Be2Ba3As4 (space group No. 12) by PET-MAD-S 1.6 (machine-learned potential) => shear modulus (Hill average) 26.48 GPa, Young's modulus (Hill average) 65.32 GPa, Poisson's ratio (Hill average) 0.233, longitudinal speed of sound in a polycrystal 3.876 km/s, transverse speed of sound in a polycrystal 2.286 km/s, elastic Debye temperature 252.7 K